Simulation summary

When AlWO4 (No. 12) is calculated with r2SCAN+U, the density of states effective mass for electrons is 7.8 m₀, the 300 K effective density of conduction-band states NC is 5.4e+20 cm^-3, the splitting between the lowest and second-lowest conduction bands is 0.66 eV, the hole effective mass mp* is 10 m₀, the density-of-states mass md* for holes is 21 m₀ and the Nv at room temperature is 2.4e+21 cm^-3.

When C30H26N12S2 (P-1) is calculated with r2SCAN+rVV10 shifted to the HSE06 gap, the refractive index (589 nm, 30° from c) is 1.55, the principal refractive index at 589 nm (29° from b) is 2.03 and the n(589 nm) at 58° from the a axis is 2.28.

We ran r2SCAN meta-GGA on Ba4Pt2Ag5 (No. 10) and found that its density of states at the Fermi level with spin-orbit coupling is 0.30 per eV per atom.

When W3MoTe2Se6 (No. 187) is calculated with r2SCAN+rVV10, the formation energy per atom is -0.49 eV/atom.

When Hf2ZrRu3 (P4/mmm) is calculated with r2SCAN meta-GGA, the number of electrons in occupied 5d states per Hf atom is 2.8, the band center ε_5d − EF of occupied Hf states is -3.10 eV, the number of electrons in occupied 4d states per Zr atom is 2.9, the band center ε_4d − EF of occupied Zr states is -3.01 eV, the number of electrons in occupied 4d states per Ru atom is 7.4 and the band center ε_4d − EF of occupied Ru states is -2.89 eV.

When CoV3(PO4)6 (No. 1) is calculated with r2SCAN+U, the magnetic moment per atom is 0.12 μB per atom.

When SrVO3 (No. 127) is calculated with r2SCAN+U, the hole effective mass mh* in the (001) plane is 3.0 m₀ and the c-axis hole mass mh,c is 4.9 m₀.

We ran r2SCAN+rVV10 on La6SiP2S3 (No. 12) and found that its band center ε_3p − EF of occupied P states is -2.47 eV, its number of electrons in occupied 3p states per S atom is 4.6 and its band center ε_3p − EF of occupied S states is -4.23 eV.

When C5H8N2S (No. 63) is calculated with r2SCAN+rVV10, the electron effective mass m* is 1.60 m₀.

We ran r2SCAN meta-GGA on Ca5Pt2Sn (No. 140) and found that its mean Bader basin volume V_Bader of Ca is 16.2 Å3, its mean Bader basin volume V_Bader of Pt is 38.6 Å3 and its mean Bader basin volume V_Bader of Sn is 62.6 Å3.

When RbLiCrO4 (No. 173) is calculated with r2SCAN meta-GGA, the bulk-to-shear modulus ratio is 1.99, the compressional wave velocity is 4.24 km s⁻¹, the shear wave velocity is 2.33 km s⁻¹, the average speed of sound is 2.59 km s⁻¹, the θD is 304 K and the minimal lattice thermal conductivity (k_min) is 0.77 W/mK.

When Cs2Hg2UCl6 (No. 12) is calculated with r2SCAN+rVV10 shifted to the HSE06 gap, the static refractive index n(0) is 1.80, the high-frequency dielectric constant is 3.23, the refractive index at 589 nm is 1.83, the long-wavelength refractive-index anisotropy is 0.039, the birefringence at a wavelength of 589 nm is 0.046 and the Abbe number Vd is 29.

When ZrGeTeSe3 (No. 36) is calculated with r2SCAN+rVV10, the bulk modulus B is 27 GPa.

When Rb3BrF2 (No. 71) is calculated with r2SCAN+rVV10, the formation energy per atom is -2.58 eV/atom.

We ran r2SCAN meta-GGA on TaMoGaC (No. 187) and found that its imaginary part of the interband dielectric function at 0.5 eV is 37, its imaginary part of the interband dielectric function at 0.75 eV is 31, its imaginary part of the interband dielectric function at 1 eV is 48, its imaginary part of the interband dielectric function at 1.25 eV is 42, its imaginary part of the interband dielectric function at 1.5 eV is 26 and its imaginary part of the interband dielectric function at 2 eV is 15.

We ran r2SCAN meta-GGA on Ca3Cu2Sn3 (No. 12) and found that its calculated E_gap with SO coupling is 0.00 eV.